DFT results

[PET-OMAD-S (machine-learned potential)] chalcopyrite CuBS₂: bulk modulus = 122 GPa
[HSE06] triclinic OsSi₄As₄ [No. 1], constrained to the OsSi₄P₄ lattice: calculated smallest direct gap = 2.527 eV